MnFeSn4 (I422), Cd substituting for Mn, 1 in 4
functional: r2SCAN
density of states N(E) averaged over approximately EF ± 0.4 eV: 0.516 states/eV per atom
DOS spin polarization near EF: -18.35 %
cell spin magnetic moment: 18.64 Bohr magnetons
maximum local spin moment: 3.644 Bohr magnetons

Ta3NbCo12 (P-6m2), neutral Ta vacancy (site 1 of 2), 48-atom cell, from the pure elements
functional: r2SCAN
remark: doubtful: the cells may be in different spin or electronic states, so their differences needn't come from the stated change
formation energy E_f: 1.96 eV

SnGe6Si (Amm2), neutral Ge-on-Sn antisite, 32-atom cell
functional: B3LYP
calculated E_gap (HOMO-LUMO): 0.155 eV

Sr2CN2F2 (P-3m1), (11-20) surface, 8.0 Å film
functional: optB88-vdW
calculated bandgap: 2.70 eV